1. AsIn₃P₂ (Cm): PET-MAD-S 1.6+D3(BJ) (machine-learned potential) compression modulus 64 GPa
2. Hf3TaN (Pm-3m): DFT (PBEsol) compression modulus 181 GPa
3. As₄BeCdSn₂ (I-42m): MACE-MPA-0 (machine-learned potential) compression modulus 58 GPa
4. NiAgAl2 (R3m): PET-OMat-S (machine-learned potential) compression modulus 104 GPa
5. AsSYZn (R-3m): HSE06+D3(BJ) compression modulus 77 GPa
6. Ag₂CaMg₂ (I4/mmm): HSE06 hybrid DFT compression modulus 43 GPa
7. IrNiW₂ (Pmm2): SOGGA11 compression modulus 282 GPa
8. AsC₂Lu₄Sn (P-6m2): r2SCAN meta-GGA compression modulus 96 GPa